Simulation summary

Calculations on the γ-line for a rigid shift of 1/2[1-10] on the (110) plane of InP [No. 216] with LDA on r²SCAN geometries (remark: not checked against measurements) yield a unstable stacking fault energy (also relaxed sideways) of 1149 mJ/m².
With r²SCAN+rVV10 on r²SCAN geometries, we obtain for cleavage along the (11-20) plane of WC [No. 187] (WC prototype, cleavage across a 1.46 Å interplanar gap, each surface terminated by both W and C) (remark: not checked against measurements; r2SCAN probably overstates the clean faces' magnetism) a relaxed work of separation (both faces together, in the 1×1 cell) of 8.86 J/m², a rigid work of separation (both faces together, unrelaxed) of 9.98 J/m² and a peak traction (in rigid separation, estimated at r2SCAN's peak opening) of 72.8 GPa.